Simulation summary

Crystal  System  Method  Remark  Result
amorphous InGaZnO4 generated with a cooling rate of 3 K/ps  O atom (neighbours Ga at 1.80 Å (which has 4 O), Zn at 1.96 Å (4 O), In at 2.16 Å (5 O)), defect-free, melt-quenched sample 1, broadened by 1 eV, energy scale aligned to the experimental peak of ZnO  r2SCAN with half a core hole  such values missed their lab check; a learned potential made the glass  photon energy of the 5th of 6 absorption maxima at the oxygen K edge 545.0 eV; photon energy of the 6th of 6 absorption maxima at the oxygen K edge 546.8 eV
amorphous InGaZnO_x (In/Ga/Zn molar ratio 1/1/4)  O atom (neighbours Ga at 1.88 Å (which has 5 O), Zn at 1.93 Å (4 O), In at 2.06 Å (5 O)), defect-free, melt-quenched sample 1, broadened by 1 eV, energy scale aligned to the experimental peak of ZnO  r2SCAN with a full core hole  such values missed their lab check; a learned potential made the glass  photon energy of the 5th of 5 absorption maxima at the oxygen K edge 540.8 eV